Ca2ZnGa3 (Fmmm) / r2SCAN / states at the Fermi level: 0.33 per eV per atom
Zr-Au-Al compound Zr2AuAl (P4/mmm, No. 123) / r2SCAN / states at the Fermi level: 0.82 per eV per atom
Sc-Ag-Au-Ga compound Sc4AgAuGa2 (R-3m, No. 166) / r2SCAN / states at the Fermi level: 0.53 per eV per atom
Ba-Sr-Au compound BaSrAu (P3m1, No. 156) / r2SCAN+rVV10 / states at the Fermi level: 1.06 per eV per atom
ZrPd2Bi (P4/mmm) / r2SCAN / states at the Fermi level: 0.34 per eV per atom
titanium gold zinc nitride (Ti4AuZnN2) (P-6m2, No. 187) / r2SCAN / states at the Fermi level: 0.38 per eV per atom
Co-Rh-Al compound Co2RhAl3 (P4/mmm, No. 123) / r2SCAN / states at the Fermi level: 0.21 per eV per atom
tantalum platinum telluride (Ta2PtTe6) (C2/m, No. 12) / r2SCAN+rVV10 / states at the Fermi level: 0.49 per eV per atom
platinum vanadium telluride (PtV5Te12) (Cm, No. 8) / r2SCAN+rVV10 / states at the Fermi level: 0.45 per eV per atom
Zr-Ru compound Zr3Ru (P4/mmm, No. 123) / r2SCAN / states at the Fermi level: 0.87 per eV per atom
Mg4ZnGa3 (P4/mmm) / r2SCAN / states at the Fermi level: 0.32 per eV per atom
magnesium chromium germanide (MgCr6Ge6) (Amm2, No. 38) / r2SCAN / states at the Fermi level: 0.25 per eV per atom
Ra2PtCmO6 (Fm-3m, No. 225) / r2SCAN / states at the Fermi level: 1.00 per eV per atom
CrV3O10 (P-4m2) / r2SCAN+U+rVV10 / states at the Fermi level: 0.22 per eV per atom
Cu2GaS2Te (Cc, No. 9) / r2SCAN / states at the Fermi level: 0.52 per eV per atom
lanthanum copper phosphide (La2Cu6P5) (I4/mmm, No. 139) / r2SCAN / states at the Fermi level: 0.36 per eV per atom
Hf-Mn-In compound Hf4MnIn (C2/c, No. 15) / r2SCAN / states at the Fermi level: 0.84 per eV per atom
lanthanum iridium silicide (La3Ir3Si) (C2/m, No. 12) / r2SCAN / states at the Fermi level: 0.50 per eV per atom
Li-Rh-Ga compound Li3Rh2Ga3 (R3m, No. 160) / r2SCAN / states at the Fermi level: 0.34 per eV per atom
Y2Ni15Ga2 (R-3m) / r2SCAN / states at the Fermi level: 0.85 per eV per atom
Mg-Ni-Al compound MgNi6Al8 (R-3, No. 148) / r2SCAN / states at the Fermi level: 0.27 per eV per atom
AgSe4SnTe (Imma, No. 74) / r2SCAN+rVV10 / states at the Fermi level: 0.37 per eV per atom
lanthanum gold germanide (La8AuGe5) (I-4, No. 82) / r2SCAN / states at the Fermi level: 0.67 per eV per atom
hafnium arsenide (HfAs2) (I4/mcm, No. 140) / r2SCAN / states at the Fermi level: 0.14 per eV per atom
Zr2Co3Ge (R-3m) / r2SCAN / states at the Fermi level: 0.62 per eV per atom
Lu-Au-Sn compound Lu2Au2Sn (P42/mnm, No. 136) / r2SCAN / states at the Fermi level: 0.26 per eV per atom
Zr-Pd-Al compound ZrPd7Al2 (I4/mmm, No. 139) / r2SCAN / states at the Fermi level: 0.35 per eV per atom
cesium magnesium uranium oxide (Cs2MgU3O12) (R-3m, No. 166) / r2SCAN / states at the Fermi level: 0.55 per eV per atom
lanthanum rhodium iridium arsenide (LaRhIrAs2) (P4/nmm, No. 129) / r2SCAN / states at the Fermi level: 0.54 per eV per atom
Mn3Se4 (P-1) / r2SCAN / states at the Fermi level: 0.11 per eV per atom
BaAuAl2 (R3m) / r2SCAN / states at the Fermi level: 0.59 per eV per atom
Ru-Pd-Pt compound RuPd2Pt (P4mm, No. 99) / r2SCAN / states at the Fermi level: 1.14 per eV per atom